DFT results

pyroxene-type BiGaO3(001) surface, 19.8 Å thick by r²SCAN+SOC (remark: doubtful: it includes the strain energy of another functional's geometry) => surface energy per unit area 1.43 J m-2
Na3Sr3P2Sb (P31m, trigonal), C substitutional on P (C(P)), 1 in every 6 substituted by HSEsol (remark: doubtful) => computed widest band gap in the vicinity of the Fermi level 1.111 eV, computed E_gap (HOMO-LUMO) 1.111 eV
ZnSiO3 (Pnma, orthorhombic) by r²SCAN => electron effective mass 0.34 m_0
Ba2Ag4InSn3 (P-4m2, tetragonal), neutral Sn monovacancy (V(Sn)) (5-fold site), 30-site supercell, all Δμ = 0 relative to the elemental phases by HSE (remark: doubtful: it includes the strain energy of another functional's geometry) => E_f 1.42 eV